Simulation summary

- the second intermediate in the aqueous cleavage of the Mo-O bond of MoO2(OH)-OMoO2OH (a cluster model of MoO3) by HF2⁻, 1 further explicit water, etchant at 1 mol/L, a path on which the metal first binds the new group; at this point: with the bond whole and a new group other than water on the metal: B3LYP-D4/C-PCM length of the Mo–O bond to the leaving group 1.983 Å
- reactant complex of the gas-phase reaction MoO2(acac)2 + SiH3NHSiH3 → MoO2(N(SiH3)2)(acac) + Hacac, singlet; second reactant: a molecular model of an imide bridge; surface modeled: silicon nitride; Hacac: acetylacetone (enol), acac: acetylacetonate: ωB97X-D3(BJ) Mo-O bond length (bond that breaks during the reaction) 2.00 Å, Mo-O Mayer bond order (bond broken by the reaction) 0.92, H-N bond length (bond that breaks during the reaction) 1.02 Å, H-N Mayer bond order (bond broken by the reaction) 0.86, Mo–N distance (bond formed in the reaction) 4.45 Å, MBO(Mo–N) for the bond formed during the reaction 0.00
- gas-phase protolysis MoO2(acac)2 + CH3CH(CH3)OH → MoO2(CH3CH(CH3)O)(acac) + Hacac, Hacac: acetylacetone (enol), acac: acetylacetonate: ωB97X-D3(BJ) distance between the newly bonded Mo and O atoms in the first product 1.87 Å, first-product Mayer bond order for the newly created Mo–O bond 0.99, Hirshfeld charge of Mo in the first product 0.95 e, H–O internuclear separation for the new bond in the second-listed product 1.01 Å, BO_Mayer(H–O) of the new bond in product 2 0.86
- fourth TS on the aqueous pathway for HF2⁻-induced Mo–O bond cleavage in the MoO2(OH)–OMoO2OH cluster representing MoO3, 2 further explicit waters, etchant at 1 mol/L, a path on which the metal first binds the new group; at this point: Mo-O breaks: B3LYP-D4/C-PCM length of the Mo–O bond to the leaving group 3.361 Å, magnitude of the imaginary vibrational frequency 55 1/cm